First-principles data

Ir3WO8 [Immm] / vdW-DF-C09 (remark: doubtful: it includes the strain energy of another functional's geometry) / energy relative to the composition-weighted average of IrO2 and WO2 in their P42/mnm forms -8.017 meV atom⁻¹